PBEsol on r²SCAN geometries gives yttrium substituting for copper in tetragonal CuAl2 [I4/mcm, tetragonal] (chemical-potential range limited by precipitation of the pure elements or by vacancies forming spontaneously, without other compounds as competing phases) (remark: not checked against measurements) a solution energy of Y under Cu-rich conditions, relative to bulk Y of 2.41 eV and a solution energy of Y under Al-rich conditions, relative to bulk Y of 1.88 eV.
DD-PBE0 on r²SCAN geometries predicts that an extra Ir atom in amorphous Si4O5N2 (charge -1, Fermi level at mid-gap, mean over cells' lowest sites) (remark: not checked against measurements; a learned potential made the glass) has a formation energy with μ_Ir set to the energy of an isolated Ir atom of -3.10 eV.
r2SCAN meta-GGA predicts that an added Co atom in a-MgSiO3 (-1 charge state, Fermi level at the middle of the gap, averaged over supercells using the most stable site in each) (remark: not checked against measurements; a learned potential made the glass; the glass settled further in some cells) has a solution energy referenced to bulk Co of 3.85 eV and a formation energy with μ_Co set to the energy of an isolated Co atom of -0.77 eV.
PBEsol on r²SCAN geometries gives scandium substituting for silicon in hexagonal Pd2Si [P-62m, hexagonal] (lowest-energy inequivalent site, rich limits bounded by the elemental phases or spontaneous vacancy formation, competing compounds not considered) (remark: not checked against measurements) a solution energy of Sc under Pd-rich conditions, relative to bulk Sc of -2.22 eV and a solution energy of Sc under Si-rich conditions, relative to bulk Sc of 0.07 eV.